Computed values

As measured, CaCN2 (R-3m) has a density of 2.29 g/cm³ (given as specific gravity). Calculations on CaCN2 (Pnma) with r²SCAN yield an energy above the hull (EAH) of 9 meV atom⁻¹, a cohesive energy per atom of 5.83 eV per atom and a density of 2.37 g/cm³.
Calculations on CaP (P-62m) with r²SCAN yield an average QTAIM atomic volume of Ca of 14.4 Å³ and an average QTAIM atomic volume of P of 33.8 Å³.
Calculations on Sr6TeSe5 (C2/m) with r2SCAN+rVV10 yield an energy offset between the first and second valence bands of 0.00 eV.
Calculations on K2PaPuSe4 (P2/m) with r2SCAN+rVV10 yield an atomic volume of 30 Å³/atom.